{"formula": "Au1 Hf1 O5 Ti1", "sg": "#14", "xc": "r2SCAN+U", "cell volume per atom [Å^3/atom]": 12}
{"formula": "Mg5 Mo2 O8", "sg": "#139", "xc": "r2SCAN+U", "largest site-resolved magnetic moment [μB]": 1.69, "magnetisation μ0M [T]": 0.00, "energy change from FM to the most stable non-FM ordering [meV per magnetic atom]": -200}